First-principles data

- In2AlAsSb2 (space group P3m1), biaxially strained by +0.8% in the (0001) plane: r2SCAN+SOC (remark: doubtful) near-Fermi-level density of states (DOS, window half-width ≈ 0.2 eV) 0.025 states/eV per atom
- PtPdAuIn (space group Pmm2): DFT-PBE longest Pd–neighbour distance in the first coordination sphere 3.033 angstrom